Simulation summary

Compound & Case & Method & Result \\
\hline
gas-phase MoOF$_{4}$ + Zn(C$_{2}$H$_{5}$)$_{2}$ ligand-exchange product complex before dissociation into MoO(C$_{2}$H$_{5}$)F$_{3}$ and Zn(C$_{2}$H$_{5}$)F & S = 0 & ωB97X-D3(BJ) & zinc–fluorine distance for the bond that the reaction forms 1.97 angstrom; Mayer bond index of the Zn-F bond that the reaction creates 0.35 \\
transition state for the gas-phase ligand-exchange reaction RuOF$_{4}$ + Zn(C$_{2}$H$_{5}$)$_{2}$ → RuO(C$_{2}$H$_{5}$)F$_{3}$ + Zn(C$_{2}$H$_{5}$)F & on the singlet potential energy surface & ωB97X-V & Zn···F separation in the nascent bond 2.42 angstrom; Mayer's bond order for the nascent zinc-fluorine bond 0.07 \\